crystal	space group	method	computed SOC-corrected band gap [eV]	theoretical density [g cm⁻³]	formation energy with respect to competing phases [meV/atom]
ZrTi7Sn16O32	I222	r²SCANh	1.93	5.42	48